First-principles data

Within DFT-r2SCAN, InSb (P4/nmm) (remark: doubtful: it relaxed to a cell whose proportions differ from the given one's by over 8%) is found to have a calculated band gap of 0.00 eV. In experiments on InSb (ZnS type, F-43m), the band gap is 0.17 eV (298 K). B$_2$AsP (P$\bar{4}$m2) (1 + 1 superlattice) was studied in DFT-HSE06, where its density equals 4.230 g/cm³, its mean distance to the nearest neighbour equals 1.994 Å, its lattice constant a equals 3.282 Å, its lattice constant c equals 4.648 Å, its mean distance from P to its 4 nearest neighbours equals 1.977 Å and its mean distance from As to its 4 nearest neighbours equals 2.045 Å. CoTa (Pm$\bar{3}$m) was studied in DFT-r2SCAN (remark: not the ground state), where its density of states within about 0.4 eV of the Fermi level equals 0.409 states/eV per atom, its spin polarisation near the Fermi level equals 42.88 % and its largest spin moment on one atom equals 1.739 μB. Within vdW-DF, Al$_4$Ru$_6$WTi (Pmmm) (1 + 1 superlattice) is found to have a density of states within about 0.4 eV of the Fermi level of 0.488 states/eV per atom. HfCo$_2$SiGe (I4mm) (3 + 3 superlattice) was studied in DFT-r2SCAN, where its energy of formation equals -0.53 eV/atom. Within DFT-r2SCAN, CrNbB$_3$ (C2/m) (2 + 2 superlattice) (remark: doubtful: it includes the strain energy of another functional's geometry) is found to have an energy of formation of -0.54 eV/atom. Within DFT-r2SCAN, Cu$_2$PtLa (R3m) is found to have a density of states within about 0.4 eV of the Fermi level of 0.417 states/eV per atom. Within PET-OMat-S (machine-learned potential), ZnSiSbAs (C2) (3 + 3 superlattice) is found to have a bulk modulus of 55 GPa.